Simulation summary

Calculations on thortveitite-type indium germanate (under uniaxial strain of +1.2% in the [001] direction) with MACE-MPA-0+D3(BJ) (machine-learned potential) yield an energy difference ΔE with respect to the unstrained lattice of 0.763 meV per atom and a stress along the uniaxial loading direction (positive for tension) of 1.554 GPa.

Calculations on BaSrCaMgSi2O8 [P3m1, No. 156] (+3% [0001] uniaxial strain, lateral dimensions fixed) with PET-OMAD-S (machine-learned potential) yield an energy difference ΔE with respect to the unstrained lattice of 7.876 meV per atom and a stress along the uniaxial loading direction (positive for tension) of 6.256 GPa.

With DFT-r2SCAN, we obtain for RbZn4As3 [P4/mmm, No. 123] (under biaxial strain of -0.75% in the (001) plane) an energy difference ΔE with respect to the unstrained lattice of 0.826 meV per atom and a mean in-plane stress σ_∥ (positive = tensile) of -0.806 GPa.

Calculations on GeSi2O6 [C222] (+1% biaxial strain in the (010) plane) with DFT-PBE yield an energy difference ΔE with respect to the unstrained lattice of 1.453 meV per atom and a mean in-plane stress σ_∥ (positive = tensile) of 1.569 GPa.

With rigid-ion Morse (force field), we obtain for magnesium metasilicate [C2/m, No. 12] (under uniaxial strain of +0.75% in the [010] direction) an energy difference ΔE with respect to the unstrained lattice of 0.516 meV per atom and a stress along the uniaxial loading direction (positive for tension) of 2.162 GPa.

Calculations on cubic perovskite BZO (under biaxial strain of +0.75% in the (001) plane) with rigid-ion Morse (force field) yield an energy difference ΔE with respect to the unstrained lattice of 2.120 meV per atom and a mean in-plane stress σ_∥ (positive = tensile) of 3.005 GPa.

Calculations on LiIrAu [Imma, No. 74] (-3.6% [100] uniaxial strain, lateral dimensions fixed) with PET-OMat-S (machine-learned potential) yield an energy difference ΔE with respect to the unstrained lattice of 26.36 meV per atom and a stress along the uniaxial loading direction (positive for tension) of -14.03 GPa.

Calculations on a 2D sheet of Hf2SSe3 (+1.5% in-plane biaxial strain) with DFT-PBE yield an energy difference ΔE with respect to the unstrained lattice of 4.657 meV per atom and a mean normal membrane stress (tension positive) of 1.192 N/m.

With MACE-MPA-0 (machine-learned potential), we obtain for WO3 [Cmcm] (+1.5% shear strain between [001] and [100]) an energy difference ΔE with respect to the unstrained lattice of 0.638 meV per atom and a shearing stress of 0.941 GPa.

With DFT-PBEsol, we obtain for SnSi3C2Ge2 [Pm, No. 6] (+2.4% [001]/[010] shear strain) an energy difference ΔE with respect to the unstrained lattice of 1.490 meV per atom and a shearing stress of 1.277 GPa.

Calculations on Cd7SSe2Te4 [Cm] (+1.6% biaxial strain in the (001) plane) with SevenNet-0 (machine-learned potential) yield an energy difference ΔE with respect to the unstrained lattice of 1.628 meV per atom and a mean in-plane stress σ_∥ (positive = tensile) of 0.501 GPa.

Calculations on W2TiVO8 [Immm, No. 71] (under biaxial strain of -1.2% in the (001) plane) with PET-OMat-S (machine-learned potential) (remark: not the ground state; doubtful: it relaxed to a cell whose proportions differ from the given one's by over 8%) yield an energy difference ΔE with respect to the unstrained lattice of 5.479 meV per atom and a mean in-plane stress σ_∥ (positive = tensile) of -6.503 GPa.

With EAM (force field), we obtain for W5Mo2 [Fmmm, No. 69] (under uniaxial strain of +3.6% in the [010] direction) an energy difference ΔE with respect to the unstrained lattice of 23.70 meV per atom and a stress along the uniaxial loading direction (positive for tension) of 13.37 GPa.

Calculations on Bi4AsO4Br [C2/m, No. 12] (under biaxial strain of -3% in the (001) plane) with SevenNet-l3i5 (machine-learned potential) yield an energy difference ΔE with respect to the unstrained lattice of 10.50 meV per atom and a mean in-plane stress σ_∥ (positive = tensile) of -2.845 GPa.

With DFT-PBE, we obtain for ScInN2 [R-3m] (+2.4% biaxial strain in the (0001) plane) an energy difference ΔE with respect to the unstrained lattice of 16.78 meV per atom and a mean in-plane stress σ_∥ (positive = tensile) of 9.052 GPa.

Calculations on zirconium orthosilicate [P63mc, No. 186] (under biaxial strain of +3% in the (0001) plane) with DFT-PBEsol yield an energy difference ΔE with respect to the unstrained lattice of 16.25 meV per atom and a mean in-plane stress σ_∥ (positive = tensile) of 3.857 GPa.

Calculations on LiCuBr2 [P-4m2] (+1.5% biaxial strain in the (001) plane, other dimensions held) with PET-MAD-S 1.6+D3(BJ) (machine-learned potential) yield an energy difference ΔE with respect to the unstrained lattice of 1.510 meV per atom and a mean in-plane stress σ_∥ (positive = tensile) of 0.696 GPa.

With SevenNet-0+D3(BJ) (machine-learned potential), we obtain for Hf2ZrS6 [R-3] (-1% biaxial strain in the (0001) plane) an energy difference ΔE with respect to the unstrained lattice of 2.116 meV per atom and a mean in-plane stress σ_∥ (positive = tensile) of -1.585 GPa.

With PET-OMAD-S (machine-learned potential), we obtain for Sc4Mn7Al [P-3m1, No. 164] (-3% [11-20] uniaxial strain, lateral dimensions fixed) an energy difference ΔE with respect to the unstrained lattice of 8.771 meV per atom and a stress along the uniaxial loading direction (positive for tension) of -7.006 GPa.

With CHGNet 0.3.0 (machine-learned potential), we obtain for iron monoboride [Pnma, No. 62] (under uniaxial strain of -1.5% in the [100] direction) an energy difference ΔE with respect to the unstrained lattice of 0.742 meV per atom and a stress along the uniaxial loading direction (positive for tension) of -1.677 GPa.

With PET-MAD-S 1.6+D3(BJ) (machine-learned potential), we obtain for Ba3ZrHf2O9 [P4/mmm] (+3% uniaxial strain along [001]) an energy difference ΔE with respect to the unstrained lattice of 11.08 meV per atom and a stress along the uniaxial loading direction (positive for tension) of 7.745 GPa.

Calculations on HfZrTi2O8 [Pm, No. 6] (+1.5% [001]/[010] shear strain) with MACE-MPA-0 (machine-learned potential) yield an energy difference ΔE with respect to the unstrained lattice of 0.566 meV per atom and a shearing stress of 0.626 GPa.

With DFT-PBEsol, we obtain for Li4InVO6 [Cm, No. 8] (under biaxial strain of +1% in the (001) plane) an energy difference ΔE with respect to the unstrained lattice of 0.485 meV per atom and a mean in-plane stress σ_∥ (positive = tensile) of 0.753 GPa.

With PET-MAD-S 1.6 (machine-learned potential), we obtain for BaSrZr2O6 [P4/mmm] (+2% biaxial strain in the (001) plane) an energy difference ΔE with respect to the unstrained lattice of 12.24 meV per atom and a mean in-plane stress σ_∥ (positive = tensile) of 6.457 GPa.

With PET-MAD-S 1.6+D3(BJ) (machine-learned potential), we obtain for GaAlN2 [P3m1, No. 156] (under biaxial strain of +2.4% in the (0001) plane) an energy difference ΔE with respect to the unstrained lattice of 16.40 meV per atom and a mean in-plane stress σ_∥ (positive = tensile) of 9.772 GPa.

Calculations on Cs2AgSbCl6 double perovskite [Fm-3m] (+2% biaxial strain in the (110) plane) with PET-OMAD-S+D3(BJ) (machine-learned potential) yield an energy difference ΔE with respect to the unstrained lattice of 3.210 meV per atom and a mean in-plane stress σ_∥ (positive = tensile) of 0.883 GPa.

With DFT-PBEsol, we obtain for a 2D sheet of BiSbTe3 (-3% in-plane biaxial strain) an energy difference ΔE with respect to the unstrained lattice of 14.90 meV per atom and a mean normal membrane stress (tension positive) of -2.542 N/m.

Calculations on Dion–Jacobson layered perovskite CsLaNb2O7 (under uniaxial strain of +1.5% in the [001] direction) with MACE-MPA-0 (machine-learned potential) yield an energy difference ΔE with respect to the unstrained lattice of 0.761 meV per atom and a stress along the uniaxial loading direction (positive for tension) of 0.955 GPa.

With DFT-PBE, we obtain for Be4Se3S [P-43m, No. 215] (under biaxial strain of -3% in the (111) plane) an energy difference ΔE with respect to the unstrained lattice of 19.28 meV per atom and a mean in-plane stress σ_∥ (positive = tensile) of -6.473 GPa.

With MACE-MPA-0 (machine-learned potential), we obtain for FeMnPtNi [Pmmm] (+3% biaxial strain in the (001) plane) an energy difference ΔE with respect to the unstrained lattice of 12.03 meV per atom and a mean in-plane stress σ_∥ (positive = tensile) of 4.762 GPa.

Calculations on GaAlAsSb [P3m1, No. 156] (under biaxial strain of -0.8% in the (0001) plane) with DFT (LDA) yield an energy difference ΔE with respect to the unstrained lattice of 1.531 meV per atom and a mean in-plane stress σ_∥ (positive = tensile) of -1.241 GPa.

With PET-MAD-S 1.6 (machine-learned potential), we obtain for a 2D sheet of Pb2SSe (+0.5% in-plane biaxial strain) an energy difference ΔE with respect to the unstrained lattice of 0.479 meV per atom and a mean normal membrane stress (tension positive) of 0.327 N/m.